Simulation summary

PBEsol gives TiMoSi6C8 [R3m] (at 5 GPa) a volume per atom of 10.7 A^3/atom.

TASK gives tetragonal ordered Si0.125Ge0.875 [P-4m2, #115] a calculated lowest direct bandgap of 1.151 eV.

r2SCAN predicts that hexagonal Hf3PdCu2Zn3 [P-62m, #189] (remark: doubtful: it relaxed to a cell whose proportions differ from the given one's by over 8%) has a formation enthalpy of -0.34 eV atom⁻¹.

BEEF-vdW predicts that tetragonal FeNi4Zn3 [P4/mmm, #123] (biaxially strained by +1% in the (001) plane) has a volume per atom of 12.2 A^3/atom.

HSEsol gives VMoNi8 [P4/m] a calculated band-gap energy of 0.00 eV.

EAM (force field) gives orthorhombic WCoNi6 [Fmmm, #69] (remark: without LO-TO splitting) an ω_max(Γ) of 313 1/cm.

HISS+SOC predicts that NiAs-type PtSn [P63/mmc] has a near-Fermi-level density of states (DOS, window half-width ≈ 0.2 eV) of 0.285 states/eV per atom and a mean magnitude of the group velocity on the Fermi surface of 12.96 10⁵ m/s.

PBEsol+DMFT gives monoclinic TiS2Br2 [C2/m, #12] a largest long-lived d-shell local moment in the paramagnetic state of 0.000 Bohr magnetons and a largest instantaneous d-shell magnetic moment of 1.418 Bohr magnetons.

GLLB-SC gives monoclinic RuO4 [C2/c, #15] (+1.5% axial strain along [100] at fixed cross-section) a calculated band-gap energy of 3.86 eV.

LDA gives CHN5O3 [Cc] (remark: doubtful) a hole eff. mass (directional harmonic avg.) of 3.445 m_e.

TM gives ZrMnGaC [P-6m2] (remark: doubtful: it includes the strain energy of another functional's geometry) a formation enthalpy of -0.42 eV atom⁻¹.

PBE0 predicts that C6H10N4O [P-1] (at 1 GPa) has a calculated band-gap energy of 5.79 eV.

MACE-MPA-0 (machine-learned potential) predicts that tetragonal Sr4Sn3O10 [I4/mmm, #139] (biaxially strained by +0.8% in the (100) plane) has a volume per atom of 14.6 A^3/atom.

HSE06 predicts that tetragonal U2N2Te [I4/mmm, #139] ([100]–[001] shear strain: +5.4%) has a largest local spin magnetic moment μ_spin of 1.532 Bohr magnetons.

SevenNet-l3i5 (machine-learned potential) predicts that trigonal Cd5CuO6 [P31m, #157] (remark: without LO-TO splitting) has an ω_max(Γ) of 436 1/cm.

AM05 predicts that hexagonal BaAl2Ga2O7 [P6_3/m, #176] (under 4.5 GPa) has a volume per atom of 11.9 A^3/atom.

PBEsol predicts that Ti2Ta2Nb2C3 [C2/m] (-0.75% biaxial strain in the (001) plane) has a volume per atom of 13.3 A^3/atom.

PBEsol predicts that monoclinic In6CN2 [C2/m, #12] has a bulk modulus of 86 GPa.

PBEsol0 gives triclinic Fe3AlInSi3 [P-1, #2] (biaxially strained by -2% in the (001) plane) (remark: doubtful) a calculated lowest direct bandgap of 1.436 eV.

PBEsol predicts that tetragonal Rh4Zn3Sb [I4/mmm, #139] has a bulk modulus of 199 GPa.

SevenNet-0+D3(BJ) (machine-learned potential) gives tetragonal MgZn2S3 [I-4m2, #119] a volume per atom of 20.4 A^3/atom.

PBEsol gives monoclinic Ge6SSe2Te3 [C2/m, #12] a volume per atom of 23.1 A^3/atom.

HLE16 predicts that HgInAsSe [R3m] (remark: doubtful: the gap is so narrow that the bands may be crossed or inverted) has a calculated lowest direct bandgap of 0.097 eV.

PBEsol gives tetragonal Nb3Fe2Ni [I4/mmm, #139] a crystallographic density Dx of 8.886 g/cm³, a mean nearest-neighbour (NN) spacing of 2.607 Å, a lattice parameter a of 4.267 Å, a lattice parameter c of 18.44 Å and a mean bond length between the Nb site and its 8 nearest neighbours of 2.630 Å.